Within mTASK, a freestanding sheet of monoclinic strontium magnesium iodide (SrMg₂I₆) (C2/m) (2 layers) is found to have a VBM depth below vacuum of 7.0 eV.
A neutral Y vacancy (site 1 of 3) in Y7Rh3 (P63mc) (40-atom cell, Y-rich) was studied in r²SCAN, where its ΔEf equals 2.6 eV.